DFT results

crystal & space group & theory & r2SCAN electron mean free path at 300 K [nm] \\
\hline
HoNiB$_{4}$ & I4/mmm, #139 & phonons alone in r²SCAN, at 300 K & 7.5 \\
YCoIn$_{5}$ & P4/mmm, #123 & phonons alone in r²SCAN, at 300 K & 14.5 \\
SrRhH2 & P4/mmm & phonons alone in r²SCAN, at 300 K & 41.7 \\
Li2CuSn2 & I41/amd & phonons alone in r²SCAN, at 300 K & 15.2 \\